Computed values

DFT (r2SCAN) predicts that a-Ga–As–Se (27 at.% Ga, 7 at.% As and 66 at.% Se) (remark: a learned potential made the glass) has an ε(0) of 10.1. DFT (r2SCAN) predicts that a-Al0.62Hf0.38Ox (remark: a learned potential made the glass) has an ε(0) of 12.3.